First-principles data

Within r²SCAN+rVV10, La4YS4 [#87] is found to have an elastic tensor component C11 of 143 GPa, an elastic tensor component C12 of 42.5 GPa, an elastic tensor component C13 of 29.8 GPa, an elastic tensor component C33 of 174 GPa, an elastic tensor component C44 of 24.2 GPa and an elastic tensor component C66 of 41.9 GPa.

Fe2IrPt9 [#123] was studied in r2SCAN meta-GGA, where its elastic tensor component C11 equals 353 GPa, its elastic tensor component C12 equals 220 GPa, its elastic tensor component C13 equals 214 GPa, its elastic tensor component C33 equals 354 GPa, its elastic tensor component C44 equals 110 GPa and its elastic tensor component C66 equals 113 GPa.

Within r2SCAN meta-GGA, PtP2O7 [#14] is found to have an elastic tensor component C11 of 116 GPa, an elastic tensor component C12 of 58.4 GPa, an elastic tensor component C13 of 72.3 GPa, an elastic tensor component C22 of 127 GPa, an elastic tensor component C23 of 87.3 GPa and an elastic tensor component C33 of 166 GPa.

Ca(NH2SO3)2·4H2O [#15] was studied in r²SCAN+rVV10, where its elastic tensor component C44 equals 9.2 GPa, its elastic tensor component C55 equals 14.4 GPa, its elastic tensor component C66 equals 19.7 GPa, its elastic tensor component C15 equals 3.5 GPa, its elastic tensor component C25 equals 0.2 GPa and its elastic tensor component C35 equals 4.3 GPa.